Crystal, Space group, Case, Method, Remark, Result
triclinic C₉H₅F₃MoO₃, "P1, No. 1", at 4 GPa, rVV10, doubtful, electron band mass 8.44 m_0
tetragonal Sb₂CrO₂S₃, "I4/mmm, No. 139", spins alternating (101) planes, PBEsol, -, N(E) within ~0.4 eV of E_F 0.480 states/eV per atom; maximum local spin moment 2.543 Bohr magnetons; energy relative to the FM-initialized state 87.86 meV per Cr atom
monoclinic Co₄Ag₃Al, "Cm, No. 8", -, TM, -, total magnetic moment per atom 0.77 μB per atom
triclinic C₆H₄ClP₃, "P1̄, No. 2", -, HSE06+D3(BJ), -, computed smallest valence-to-conduction band gap at the same k-point 1.299 eV